Q: What does LDA against the same mixture give for La<sub>2</sub>BiAs (R-3m) (compare: mixture)?
A: The energy in LDA above the mixture of its competing phases is 18 meV per atom.

Q: What does r2SCAN give for SrB<sub>2</sub>C<sub>2</sub> (I4/mcm) (spin polarization neglected)?
A: The formation energy is -0.4 eV/atom.

Q: What does G₀W₀@HSE06 give for Li<sub>2</sub>MgTiO<sub>4</sub> (I-4m2)?
A: The least direct gap by G0W0 from HSE06 is 4.55 eV and the excess of the least direct gap over the band gap by G0W0 from HSE06 is 0.07 eV.

Task: estimate the r2SCAN result for GdIr2B2 (Fddd).
Answer: bulk modulus 208 GPa

As measured, PbAl2O4 (P21) has a density of 5640 kg/m³.
Q: What does PBE give for PbAl<sub>2</sub>O<sub>4</sub> (lead aluminate) (Amm2)?
A: The density is 5.53 g/cm³, the energy above competing phases is 51 meV/atom and the cohesive energy is 5.60 eV/atom.

Task: estimate the r2SCAN result for LuOF (lutetium oxyfluoride) (P4/nmm).
Answer: volume 13 Å³/atom

Task: estimate the r2SCAN result for GdTa<sub>2</sub>Ge<sub>2</sub> (I4/mmm).
Answer: shear modulus 59 GPa and Young's modulus 154 GPa

Q: What does r2SCAN give for NaCrO<sub>2</sub> (sodium chromite) (I-4)?
A: The volume is 12 Å³/atom.

Task: estimate the r2SCAN result for NaCoGeO4 (P2/m) (no spin).
Answer: density 4.77 g/cm³ and cohesive energy 4.74 eV/atom

Q: What does r2SCAN+rVV10 give for AuOBr (P3m1)?
A: The formation energy is 0.0 eV/atom.

Task: estimate the r2SCAN result for CsLiHgS2 (I-4m2).
Answer: density 5.16 g/cm³, energy above competing phases 18 meV/atom and cohesive energy 2.76 eV/atom

Task: estimate the r2SCAN+rVV10 result for RbInSn2Se6 (P63/mcm).
Answer: calculated band gap 1.3 eV